{"formula": "reactant complex of the gas-phase protolysis SiF(CH3)2(N(CH3)2) + HF → SiF2(CH3)(N(CH3)2) + CH4", "case": "singlet", "xc": "ωB97X-D3(BJ)", "r(H–C) for the bond made in the reaction [Å]": 3.15, "Mayer bond index of the H-C bond that the reaction creates": 0.00}
{"formula": "transition state of the gas-phase protolysis Rh(EtCp)(chd) + HCl → Rh(chd)Cl + EtCpH", "case": "singlet path; EtCpH: 1-ethylcyclopentadiene, chd: 1,3-cyclohexadiene", "xc": "ωB97X-D3(BJ)", "length of the developing hydrogen–carbon bond [Å]": 1.22, "Mayer bond order (MBO) of the H–C bond being formed": 0.64}